Simulation summary

transition-state theory on HSE06-D3(BJ)//r2SCAN+rVV10 predicts that the reaction Ru(EtCp)* + H2 → RuH(EtCp)* + H* (with that H on an atom that held the fragment) on hydroxylated monoclinic ZrO2(-111), with 4.5 bridging OH per nm², carrying the product of O-H* + Ru(EtCp)(dmpd) → O-Ru(EtCp)* + Hdmpd (1.33 nm² cell, gas at 10 Pa) (remark: not checked against measurements; a barrierless path may exist; includes a rearrangement of the surface; the adsorbed and transition states count from slightly different forms of the surface; the product can fall back, so it assumes a further step that takes 1 s; the reference surface relaxed to a lower form; the surface rearranged as it relaxed; with estimated vibrations) has a lg(r_net / s⁻¹) per site, competing pathways excluded, T = 150 °C of -0.9, a lg(r_net / s⁻¹) per site, competing pathways excluded, T = 250 °C of -2.2, a lg(r_net / s⁻¹) per site, competing pathways excluded, T = 350 °C of -3.5 and a lg(r_net / s⁻¹) per site, competing pathways excluded, T = 450 °C of -4.4.

transition-state theory on HSE06-D3(BJ)//r2SCAN+rVV10 gives the reaction O-H* + Y(MeCp)3 → O-Y(MeCp)2* + MeCpH (Y(MeCp)3 = tris(methylcyclopentadienyl)yttrium) at a full inhibitor layer of (dimethylamino)trimethylsilane (bound by SiMe3(NMe2) + H* → SiC3H9* + C2H7N; 2.8 per nm²), less one molecule per cell, on amorphous SiO2 with 4.1 OH per nm² (1.45 nm² cell, gas at 10 Pa) (remark: not checked against measurements; one patch of a glass that a learned potential made; the slab has a lower form; with estimated vibrations) a lg(r_net / s⁻¹) per site, competing pathways excluded, T = 150 °C of -3.5, a lg(r_net / s⁻¹) per site, competing pathways excluded, T = 250 °C of -3.5 and a lg(r_net / s⁻¹) per site, competing pathways excluded, T = 350 °C of -3.4.

optB88-vdW//r2SCAN+rVV10 predicts that the reaction MoCl5 → MoCl4(Cl)* + Cl* (in which the surface's Si-Cl bond parts, with what it took from the surface in brackets) on β-Si₃N₄(0001) slab with surface densities of 6.0 nm⁻² for Cl and 6.0 nm⁻² for NH (1.50 nm² cell) (remark: r2SCAN+rVV10 missed its lab check on barriers) has an energy barrier with respect to the adsorbed state of 1.70 eV and an apparent activation energy relative to the separated reactants of 1.21 eV.

transition-state theory on r2SCAN+rVV10 predicts that the reaction SiC3H9* + Cl* → SiC2H6Cl* + CH3* at a full inhibitor layer of chlorotrimethylsilane (bound by SiMe3Cl → SiC3H9* + Cl*; 2.2 per nm²) on clean (100)-oriented TiN surface (1.78 nm² cell) (remark: this method missed its lab check on layers' densities and losses; with estimated vibrations) has an Arrhenius activation energy of the forward reaction at 250 °C of 1.04 eV, a log10 of the forward Arrhenius prefactor in s⁻¹ at 250 °C of 13.4, a log10 of the forward rate constant in s⁻¹ at 250 °C of 3.4 and a log₁₀ of the forward reaction rate per surface site (s⁻¹) at 250 °C, back reaction ignored of 3.4.

r2SCAN+rVV10 predicts that (tert-butylimido)tris(dimethylamido)tantalum adsorbed on a full inhibitor layer of aniline (bound by aniline → C6H6N* + ½ H2; 5.4 per nm²), less one molecule per cell, on pristine Cu(111) (1.48 nm² cell) (remark: not checked against measurements) has a molecular adsorption energy (negative if bound) of -0.70 eV.

r2SCAN+rVV10 gives the reaction AlH3(NMe3) → AlH2(NMe3)* + H* (AlH3(NMe3) = trihydrido(trimethylamine)aluminium) at a full inhibitor layer of (dimethylamino)trimethylsilane (bound by SiMe3(NMe2) → SiC5H14N* + ½ H2; 1.9 per nm²), less one molecule per cell, on pristine Ru(0001) (1.57 nm² cell) (remark: not checked against measurements) a final-state energy with products adsorbed, relative to reactants at infinite separation of -4.15 eV.

transition-state theory on optB88-vdW//r2SCAN+rVV10 predicts that MoCl5 adsorbed on a full inhibitor layer of (dimethylamino)trimethylsilane (bound by SiMe3(NMe2) + H* → SiC3H9* + C2H7N; 3.1 per nm²), less one molecule per cell, on monoclinic HfO₂(1̄11) hydroxylated to 2.3 OH/nm² at terminal sites and 2.3 OH/nm² at bridging sites (1.31 nm² cell, gas at 10 Pa) (remark: not checked against measurements; the reference layer relaxed to a lower form; with estimated vibrations) has a base-10 logarithm of the equilibrium fractional coverage of the intact adsorbate at 400 °C, without reactions of -6.6.

r2SCAN+rVV10 gives MoCl5 adsorbed on Mo(110)-(2×1)-O (0.5 ML, threefold hollow sites) (1.12 nm² cell) (remark: includes a rearrangement of the surface; the adsorbed molecule has a nearly broken bond) a closest approach of the molecule's Mo to any surface O atom of 1.98 Å, a closest approach of the molecule's Cl to any surface Mo atom of 2.51 Å, a largest relative Mo–Cl bond length change (elongation) in the adsorbed molecule of 26 % and a net Bader charge of the adsorbed molecule of -0.74 e.

rev-vdW-DF2//r2SCAN+rVV10 gives the reaction Ru(C5H5)(C5H4)* + H2 → RuH(C5H4)* + CpH on wurtzite CoO(0001) with 5.7 bridging OH per nm² (a model of cobalt's native oxide), carrying the product of RuCp2 → C10H9Ru* + H* (by C-H scission, and then H2O leaves to the gas, taking the surface's OH with it) (1.40 nm² cell) (remark: not checked against measurements; the precursor's own reaction is doubtful; this method nearly closes the oxide's gap) an energy barrier with respect to the adsorbed state of 1.91 eV, an apparent activation energy relative to the separated reactants of 1.84 eV, a final-state energy with products adsorbed, relative to reactants at infinite separation of 1.77 eV, a net reaction energy with reactants and products at infinite separation of 2.49 eV and an E_des of the gaseous product of 0.72 eV.

transition-state theory on HSE06-D3(BJ)//r2SCAN+rVV10 gives H2 adsorbed on a full inhibitor layer of butanethiol (bound by BuSH + OH* → C4H9S* + H2O; 4.1 per nm²) on amorphous MoO3 with 4.1 OH per nm² (a model of molybdenum's native oxide) (1.46 nm² cell, gas at 10 Pa) (remark: r2SCAN+rVV10 missed its lab check on layers' densities and losses; one patch of a glass that a learned potential made) a base-10 logarithm of the equilibrium fractional coverage of the intact adsorbate at 250 °C, without reactions of -7.8.

rev-vdW-DF2//r2SCAN+rVV10 gives tris(dimethylamino)silane adsorbed on a full inhibitor layer of butanethiol (bound by BuSH → C4H9S* + ½ H2; 6.1 per nm²), less one molecule per cell, on pristine W(110) (1.48 nm² cell) (remark: not checked against measurements; the reference layer relaxed to a lower form) a molecular adsorption energy (negative if bound) of -0.50 eV.

optB88-vdW//r2SCAN+rVV10 gives the reaction MoCl5 → MoCl4* + Cl* at a full inhibitor layer of butanethiol (bound by BuSH → C4H9S* + ½ H2; 6.1 per nm²) on pristine Co(0001) (1.47 nm² cell) (remark: not checked against measurements; a surface atom is drawn up, over an unknown barrier; from a constrained structure, not a true saddle) an apparent activation energy relative to the separated reactants of 1.94 eV.